Simulation summary

* K2OsBr6 (I4/mmm): r²SCAN+rVV10 average QTAIM charge of K 0.88 e, average QTAIM charge of Os 1.13 e, average QTAIM charge of Br -0.48 e
* Ag2AuSbS4 (Pmn21): r2SCAN meta-GGA average QTAIM charge of Ag 0.46 e, average QTAIM charge of Au 0.18 e, average QTAIM charge of Sb 1.56 e, average QTAIM charge of S -0.67 e
* WFe2Ni (I-4m2): r2SCAN meta-GGA average QTAIM charge of W 0.47 e, average QTAIM charge of Fe 0.00 e, average QTAIM charge of Ni -0.47 e
* C18H14N4OS (P21, No. 4): r²SCAN+rVV10 average QTAIM charge of C 0.24 e, average QTAIM charge of H 0.08 e, average QTAIM charge of O -1.22 e, average QTAIM charge of N -1.09 e, average QTAIM charge of S 0.10 e